Formula, Case, Functional, Result
isolated neutral Li–Ca atom pair, lowest electronic state found, scalar-relativistic r²SCAN, E_HOMO at R = 2.2 Å -2.88 eV; E_HOMO at R = 2.4 Å -2.62 eV; E_HOMO at R = 2.6 Å -2.78 eV; E_HOMO at R = 2.8 Å -2.82 eV; E_HOMO at R = 3 Å -2.87 eV
isolated Kr⁰–Kr⁰ atom pair, lowest electronic state found, scalar-relativistic r²SCAN, E_HOMO at R = 3.5 Å -9.20 eV; E_HOMO at R = 3.75 Å -9.35 eV